DFT results

[DFT (r2SCAN)] amorphous InGaZnO4 quenched at 270 K/ps, Zn atom (bonded to 4 O; 3.83 Å from the defect) at an O vacancy holding one H (charge +1; as H on metal; the missing O was bonded to 2 In and 2 Ga; nearest metals Ga at 1.8 Å, In at 2.1 Å, Ga at 2.3 Å, In at 2.5 Å and In at 3.6 Å) (remark: not checked against measurements; a learned potential made the glass; without the cell's charged background, about 0.2 eV higher per unit of positive charge; with the core hole its sign may differ): ΔE_B(Zn 1s, initial state) with respect to the pristine-film Zn average = 0.25 eV, initial-state Zn 1s core-level shift (CLS) from the same atom's binding energy in the pristine structure = 0.09 eV
[DFT (r2SCAN)] non-crystalline In-Zn oxide of metal composition In:Zn = 1:3, Zn atom (neighbours O at 1.93, 1.95 and 1.97 Å; H at 1.61 Å; nearest metal Zn at 2.60 Å; 1.61 Å from the defect) at interstitial H (charge -1; as H on metal; nearest metals Zn at 1.6 Å, Zn at 1.9 Å, In at 2.7 Å, Zn at 2.9 Å and Zn at 2.9 Å) (remark: not checked against measurements; a learned potential made the glass; usually not the lowest form at this charge; includes a lasting rearrangement of the glass; without the cell's charged background, about 0.2 eV higher per unit of positive charge; with the core hole its sign may differ): ΔE_B(Zn 1s, initial state) with respect to the pristine-film Zn average = 0.65 eV, initial-state Zn 1s core-level shift (CLS) from the same atom's binding energy in the pristine structure = 0.63 eV
[DFT (r2SCAN)] amorphous In-Ga-Zn oxide (In:Ga:Zn = 2:1:3), Zn atom (bonded to 4 O; 2.44 Å from the defect) at an O vacancy holding one H (charge +1; as H on metal; the missing O was bonded to 2 In and 2 Zn; nearest metals In at 1.9 Å, Zn at 1.9 Å, In at 2.4 Å, Zn at 2.4 Å and Zn at 3.7 Å) (remark: not checked against measurements; a learned potential made the glass; without the cell's charged background, about 0.2 eV higher per unit of positive charge; with the core hole its sign may differ): ΔE_B(Zn 1s, initial state) with respect to the pristine-film Zn average = 0.22 eV, initial-state Zn 1s core-level shift (CLS) from the same atom's binding energy in the pristine structure = 0.28 eV
[DFT (r2SCAN)] amorphous In-Ga-Zn oxide (In:Ga:Zn = 2:1:1), Zn atom (bonded to 4 O; 3.99 Å from the defect) at an O vacancy holding two H (charge +2; as one H on metal and a hydroxyl; the missing O was bonded to 4 In; nearest metals In at 2.0 Å, In at 2.3 Å, In at 2.4 Å, In at 2.7 Å and In at 3.6 Å) (remark: not checked against measurements; a learned potential made the glass; without the cell's charged background, about 0.2 eV higher per unit of positive charge; with the core hole its sign may differ): ΔE_B(Zn 1s, initial state) with respect to the pristine-film Zn average = -0.44 eV, initial-state Zn 1s core-level shift (CLS) from the same atom's binding energy in the pristine structure = 0.05 eV
[DFT (r2SCAN)] amorphous In-Zn oxide (In:Zn = 1:1), Zn atom (bonded to 4 O; 2.49 Å from the defect) at an O vacancy (charge +2; the missing O was bonded to 3 In and 1 Zn; nearest metals In at 2.1 Å, Zn at 2.5 Å, In at 2.6 Å, In at 2.6 Å and In at 3.5 Å) (remark: not checked against measurements; a learned potential made the glass; includes a lasting rearrangement of the glass; without the cell's charged background, about 0.2 eV higher per unit of positive charge; with the core hole its sign may differ): ΔE_B(Zn 1s, initial state) with respect to the pristine-film Zn average = 0.18 eV, initial-state Zn 1s core-level shift (CLS) from the same atom's binding energy in the pristine structure = 0.16 eV
[DFT (r2SCAN)] amorphous indium gallium zinc oxide with an atomic ratio of In:Ga:Zn = 1:1:2, Zn atom (bonded to 4 O; 2.10 Å from the defect) at an O vacancy (charge +2; the missing O was bonded to 1 Ga and 2 Zn; nearest metals Zn at 1.9 Å, Zn at 2.1 Å, Ga at 2.6 Å, Ga at 3.1 Å and Zn at 3.2 Å) (remark: not checked against measurements; a learned potential made the glass; without the cell's charged background, about 0.2 eV higher per unit of positive charge; with the core hole its sign may differ): ΔE_B(Zn 1s, initial state) with respect to the pristine-film Zn average = 0.41 eV, initial-state Zn 1s core-level shift (CLS) from the same atom's binding energy in the pristine structure = 0.63 eV
[DFT (r2SCAN)] amorphous In-Ga-Zn oxide (In:Ga:Zn = 1:1:4), Zn atom (bonded to 4 O; 3.70 Å from the defect) at an O vacancy (charge +2; the missing O was bonded to 1 In, 1 Ga and 1 Zn; nearest metals Ga at 1.9 Å, In at 2.1 Å, Zn at 2.3 Å, Zn at 3.2 Å and Zn at 3.3 Å) (remark: not checked against measurements; a learned potential made the glass; includes a lasting rearrangement of the glass; without the cell's charged background, about 0.2 eV higher per unit of positive charge; with the core hole its sign may differ): ΔE_B(Zn 1s, initial state) with respect to the pristine-film Zn average = -0.22 eV, initial-state Zn 1s core-level shift (CLS) from the same atom's binding energy in the pristine structure = -0.16 eV
[DFT (r2SCAN)] amorphous In-Ga-Zn oxide (In:Ga:Zn = 1:3:6), Zn atom (bonded to 4 O; 3.36 Å from the defect) at an O vacancy (charge +2; the missing O was bonded to 4 Zn; nearest metals Zn at 2.2 Å, Zn at 2.3 Å, Zn at 2.5 Å, Zn at 2.6 Å and Zn at 2.7 Å) (remark: not checked against measurements; a learned potential made the glass; without the cell's charged background, about 0.2 eV higher per unit of positive charge; with the core hole its sign may differ): ΔE_B(Zn 1s, initial state) with respect to the pristine-film Zn average = 0.41 eV, initial-state Zn 1s core-level shift (CLS) from the same atom's binding energy in the pristine structure = 0.16 eV
[DFT (r2SCAN)] non-crystalline Ga-Zn oxide of metal composition Ga:Zn = 1:2, Zn atom (bonded to 4 O and 1 H; to 5 O without the defect; 1.66 Å from the defect) at an O vacancy holding one H (charge -1; as H on metal; the missing O was bonded to 2 Ga and 1 Zn; nearest metals Ga at 1.6 Å, Ga at 1.7 Å, Zn at 2.1 Å, Zn at 2.6 Å and Zn at 3.5 Å) (remark: not checked against measurements; a learned potential made the glass; metals trap two of the electrons, and in HSE06 such forms are almost never as stable as charge +1; without the cell's charged background, about 0.2 eV higher per unit of positive charge; with the core hole its sign may differ): ΔE_B(Zn 1s, initial state) with respect to the pristine-film Zn average = 0.29 eV, initial-state Zn 1s core-level shift (CLS) from the same atom's binding energy in the pristine structure = 0.29 eV
[DFT (r2SCAN)] non-crystalline Ga-Zn oxide of metal composition Ga:Zn = 1:5, Zn atom (bonded to 4 O; 3.15 Å from the defect) at interstitial H (charge +1; as a hydroxyl; nearest metals Zn at 2.3 Å, Zn at 2.4 Å, Zn at 2.5 Å, Zn at 2.7 Å and Zn at 2.7 Å) (remark: not checked against measurements; a learned potential made the glass; includes a lasting rearrangement of the glass; without the cell's charged background, about 0.2 eV higher per unit of positive charge; with the core hole its sign may differ): ΔE_B(Zn 1s, initial state) with respect to the pristine-film Zn average = -0.19 eV, initial-state Zn 1s core-level shift (CLS) from the same atom's binding energy in the pristine structure = -0.01 eV
[DFT (r2SCAN)] amorphous In-Ga-Zn oxide (In:Ga:Zn = 3:2:1), Zn atom (bonded to 4 O; 3.43 Å from the defect) at an O vacancy holding two H (charge +2; as one H on metal and a hydroxyl; the missing O was bonded to 2 In and 1 Zn; nearest metals In at 1.9 Å, Zn at 2.3 Å, In at 2.6 Å, Ga at 2.9 Å and Ga at 3.3 Å) (remark: not checked against measurements; a learned potential made the glass; without the cell's charged background, about 0.2 eV higher per unit of positive charge; with the core hole its sign may differ): ΔE_B(Zn 1s, initial state) with respect to the pristine-film Zn average = 0.19 eV, initial-state Zn 1s core-level shift (CLS) from the same atom's binding energy in the pristine structure = 0.53 eV
[DFT (r2SCAN)] amorphous indium gallium zinc oxide with an atomic ratio of In:Ga:Zn = 1:3:2, Zn atom (bonded to 4 O and 1 H; to 4 O without the defect; 1.76 Å from the defect) at interstitial H (charge -1; as H on metal; nearest metals Ga at 1.6 Å, Zn at 1.8 Å, Ga at 3.0 Å, Ga at 3.3 Å and Zn at 3.4 Å) (remark: not checked against measurements; a learned potential made the glass; usually not the lowest form at this charge; without the cell's charged background, about 0.2 eV higher per unit of positive charge; with the core hole its sign may differ): ΔE_B(Zn 1s, initial state) with respect to the pristine-film Zn average = -0.05 eV, initial-state Zn 1s core-level shift (CLS) from the same atom's binding energy in the pristine structure = -0.01 eV
[DFT (r2SCAN)] amorphous indium gallium zinc oxide with an atomic ratio of In:Ga:Zn = 1:2:1, Zn atom (bonded to 4 O; 3.03 Å from the defect) at an O vacancy holding one H (charge +1; as H on metal; the missing O was bonded to 3 In and 1 Ga; nearest metals In at 1.9 Å, In at 2.5 Å, In at 2.6 Å, Ga at 2.7 Å and Zn at 3.0 Å) (remark: not checked against measurements; a learned potential made the glass; includes a lasting rearrangement of the glass; without the cell's charged background, about 0.2 eV higher per unit of positive charge; with the core hole its sign may differ): ΔE_B(Zn 1s, initial state) with respect to the pristine-film Zn average = -0.06 eV, initial-state Zn 1s core-level shift (CLS) from the same atom's binding energy in the pristine structure = -0.47 eV
[DFT (r2SCAN)] amorphous indium gallium zinc oxide with an atomic ratio of In:Ga:Zn = 2:1:2, Zn atom (bonded to 4 O; to 5 O without the defect; 3.98 Å from the defect) at an O vacancy holding two H (charge 0; as two H on metals; the missing O was bonded to 2 In and 2 Zn; nearest metals In at 2.2 Å, In at 2.2 Å, Zn at 2.6 Å, Zn at 3.1 Å and In at 3.7 Å) (remark: not checked against measurements; a learned potential made the glass; with the core hole its sign may differ): ΔE_B(Zn 1s, initial state) with respect to the pristine-film Zn average = 0.24 eV, initial-state Zn 1s core-level shift (CLS) from the same atom's binding energy in the pristine structure = -0.02 eV
[DFT (r2SCAN)] non-crystalline In-Zn oxide of metal composition In:Zn = 1:5, Zn atom (bonded to 4 O; 2.75 Å from the defect) at interstitial H (charge -1; as H on metal; nearest metals Zn at 1.6 Å, Zn at 1.7 Å, Zn at 2.7 Å, Zn at 2.8 Å and In at 2.8 Å) (remark: not checked against measurements; a learned potential made the glass; usually not the lowest form at this charge; without the cell's charged background, about 0.2 eV higher per unit of positive charge; with the core hole its sign may differ): ΔE_B(Zn 1s, initial state) with respect to the pristine-film Zn average = 0.25 eV, initial-state Zn 1s core-level shift (CLS) from the same atom's binding energy in the pristine structure = -0.12 eV
[DFT (r2SCAN)] amorphous indium gallium zinc oxide with an atomic ratio of In:Ga:Zn = 3:1:1, Zn atom (bonded to 4 O; 2.50 Å from the defect) at interstitial H (charge -1; as a hydroxyl; nearest metals Zn at 2.5 Å, Ga at 2.5 Å, Zn at 2.5 Å, In at 2.6 Å and In at 2.8 Å) (remark: not checked against measurements; a learned potential made the glass; it may ionize in a larger cell; metals trap two of the electrons, and in HSE06 such forms are almost never as stable as charge +1; includes a lasting rearrangement of the glass; without the cell's charged background, about 0.2 eV higher per unit of positive charge; with the core hole its sign may differ): ΔE_B(Zn 1s, initial state) with respect to the pristine-film Zn average = 0.43 eV, initial-state Zn 1s core-level shift (CLS) from the same atom's binding energy in the pristine structure = 0.30 eV